According to MS-PBEl, Cr2ZrTi2CO4 (space group Imm2) (on the lattice of Cr2ZrTi2CN4) (remark: doubtful) has a computed E<sub>gap</sub> of 0.00 eV. At the r2SCAN+D3(BJ)-ATM level, TiNb<sub>3</sub>S<sub>4</sub>Se<sub>4</sub> (space group P3m1) shows a computed E<sub>gap</sub> of 0.00 eV.